{"compound": "two-atom system of uncharged Zn and Nb in free space", "system": "lowest electronic state found, relative to the separated-atom limit", "method": "scalar-relativistic ωB97M-V", "remark": "not checked against measurements", "interaction energy ΔE_int at 0.3 Å [eV]": 7895.3, "interaction energy ΔE_int at 0.35 Å [eV]": 5313.7, "interaction energy ΔE_int at 0.4 Å [eV]": 3689.2, "interaction energy ΔE_int at 0.45 Å [eV]": 2627.9, "interaction energy ΔE_int at 0.5 Å [eV]": 1931.6, "interaction energy ΔE_int at 0.6 Å [eV]": 1052.2}
{"compound": "the aqueous cleavage of the Si-O bond of Si(CH3)2(OSi(CH3)3)-OSi(CH3)3 by acid hydrolysis with H3O⁺", "system": "3 further explicit waters, etchant at 1 mol/L, direct path with no adduct", "method": "ωB97M-V/SMD//B3LYP-D4", "remark": "this method missed its lab check; the vibrations don't confirm a saddle; probably too high, as the hydronium must stay beside the bond", "Gibbs energy of the transition state relative to the separated reactants (Si-O forms, Si-O breaks and H transfer, 25 °C) [kJ/mol]": 87.5}
{"compound": "bare Ru(0001)", "system": "F atom (bonded to Mo, and to Ru of the surface; F-Mo 2.10 Å, F-surface Ru 2.19 Å; one of 2 alike) of intact adsorbed MoF6, coverage 0.99 per nm²", "method": "PBEsol ΔSCF on r2SCAN+rVV10 geometries", "remark": "its lab check passed, but had no case like this; at best metastable, as a reacted form is lower", "F 1s core-level binding energy relative to EF (calibrated against one experimental peak) [eV]": 683.38}
{"compound": "clean Si(100)-p(2×2) with buckled dimers", "system": "C atom (bonded to O and W; C-O 1.14 Å, C-W 2.10 Å; one of 2 alike) of intact adsorbed W(CO)6, at a coverage of 0.85/nm²", "method": "PBEsol ΔSCF on r2SCAN+rVV10 geometries", "remark": "its lab check passed, but had no case like this; at best metastable, as a reacted form is lower; less sure, as electrons probably drifted into a level that the hole pulls down", "C 1s XPS binding energy referred to the vacuum level of the surface before adsorption and calibrated to a single measured peak [eV]": 292.28}
{"compound": "single layer of SnS-type SnS", "system": "ε_zigzag = -2%, armchair axis fixed, relaxed from a polar configuration", "method": "LDA", "remark": "not checked against measurements", "armchair 2D stress σac (positive = tensile) [N/m]": -0.19, "2D membrane stress in the zigzag (ZZ) direction (+ tensile, − compressive) [N/m]": -0.67}
{"compound": "4-monolayer WS2 film in the AbA/BcB/CaC/AbA configuration", "system": "anions in capital letters, lowest plane first, gate-doped equally from both sides, carrier distribution at 300 K, atoms not allowed to move", "method": "rev-vdW-DF2 with spin-orbit coupling", "remark": "not checked against measurements", "fraction of free carriers localised on layer 1 from the bottom at a hole concentration of 3×10¹³ cm⁻²": 0.12, "fraction of free carriers localised on layer 2 from the bottom at a hole concentration of 3×10¹³ cm⁻²": 0.28, "fraction of free carriers localised on layer 3 from the bottom at a hole concentration of 3×10¹³ cm⁻²": 0.37, "fraction of free carriers localised on layer 4 from the bottom at a hole concentration of 3×10¹³ cm⁻²": 0.23, "fraction of free carriers localised on layer 1 from the bottom at a hole concentration of 1×10¹³ cm⁻²": 0.06, "fraction of free carriers localised on layer 2 from the bottom at a hole concentration of 1×10¹³ cm⁻²": 0.29}
{"compound": "(CH3)3CN-covered Si-terminated TaSi2(10-12)", "system": "A = 2.04 nm²", "method": "RPBE//rev-vdW-DF2", "remark": "not checked against measurements", "ΔEf per adsorbate at θ = 3.9 nm⁻² (ref. CH4(g), NH3(g), H2(g)) [eV]": 4.33}
{"compound": "amorphous Ga-Zn oxide (Ga:Zn = 2:1)", "system": "O atom (bonded to 2 Ga and 1 Zn; 2.93 Å from the defect) at an O vacancy (charge +2; the missing O was bonded to 3 Ga; nearest metals Ga at 2.4 Å, Ga at 2.5 Å, Ga at 2.6 Å, Ga at 2.8 Å and Zn at 3.0 Å)", "method": "r2SCAN", "remark": "not checked against measurements; a learned potential made the glass; includes a lasting rearrangement of the glass; without the cell's charged background, about 0.2 eV higher per unit of positive charge; with the core hole its sign may differ", "initial-state O 1s core-level shift (CLS) from the mean O binding energy in the defect-free film [eV]": 0.18, "O 1s binding energy shift in the initial-state approximation, relative to the same atom without the defect [eV]": -0.13}